- bare α-Al2O3(1-102), ordered monolayer of the carboxylic acid C9H18O2 (R-COOH → RCOO* + H*, R = octyl, H* on a surface anion), 4.11 molecules per nm², 1 per cell: rev-vdW-DF2 (remark: this kind of calculation missed its lab check; such tilts were far too large) tail tilt angle θ from the surface normal 46 deg